| formula | space group | case | theory | remark | indium-115 quadrupole coupling constant eQV_zz/h [MHz] | Voronoi spin population of the atom [electrons] |
|---|---|---|---|---|---|---|
| bixbyite indium(III) oxide | Ia-3, #206 | substitutional Ca on the In site, charge 0, spin 1/2, on the In site with 6 O at a mean 2.18 Å, about C1 symmetry, nucleus: In with 6 O at 2.13 to 2.29 Å, 4.83 Å from the atom with the most spin | r²SCAN on HSE06 geometries | a lower, rearranged state exists | -93.9 | 0.000 |
| IGZO | P2/m, #10 | defect pair of an In vacancy defect and substitutional Si on the Ga site, Ga and Zn ordered in rows, charge -1, spin 1/2, on the In site with 6 O at a mean 2.19 Å, about C1 symmetry, nucleus: In with 6 O at 2.14 to 2.24 Å, 5.06 Å from the atom with the most spin | r²SCAN on HSE06 geometries | - | 155 | 0.000 |